aqueous cleavage of the Ge-N bond of Ge(OH)3-NHGeH3 (a cluster model of germanium oxynitride) by H2O2 (keeping its O-O bond), extra explicit waters: 3, etchant: 1 M, mechanism: associative | B3LYP-D4/C-PCM (remark: this method missed its lab check) | G(top) − G(bottom) at 25 °C for the two points that set the ωB97M-V barrier 51.2 kJ mol⁻¹
breaking of the Si-Ge bond in a cluster model of SiGe, SiH3-GeH3, by HF with H3O⁺ participation in the aqueous phase, 3 extra explicit H2O, [preassociated etchant] = 1 M, direct route, no adduct | B3LYP-D4/C-PCM (remark: this method missed its lab check; ωB97M-V's barriers for Ge and SiGe are far above those from measured etch rates) | G(top) − G(bottom) at 25 °C for the two points that set the ωB97M-V barrier 136.0 kJ mol⁻¹
wet-etch step in which H2O2 cleaves the Al-N bond of AlF2(H2O)-NHAl(OH)2(H2O), a cluster representing AlN, in water without breaking its own O-O bond, explicit solvation by 3 further H2O, 1 mol dm⁻³ etchant, mechanism in which the metal first coordinates the new ligand | B3LYP-D4/C-PCM (remark: this method missed its lab check; the metal has fewer neighbors than in many solids, so may react far more easily than its film; the metal may hold too few waters; ωB97M-V's barriers on metals are below measured ones; forms with a further bridge, which can be much lower, were left out) | G(top) − G(bottom) at 25 °C for the two points that set the ωB97M-V barrier 56.4 kJ mol⁻¹
Ti-O hydrolysis step in acidic wet etching of TiO2 (modeled by the Ti(OH)3-OTi(OH)3 cluster) with aqueous H3O⁺, hydrolysis in 1 M etchant with 3 extra explicit solvent waters | B3LYP-D4/C-PCM (remark: this method missed its lab check; the metal has fewer neighbors than in many solids, so may react far more easily than its film; the metal may hold too few waters; ωB97M-V's barriers on metals are below measured ones; forms with a further bridge, which can be much lower, were left out) | G(top) − G(bottom) at 25 °C for the two points that set the ωB97M-V barrier 50.1 kJ mol⁻¹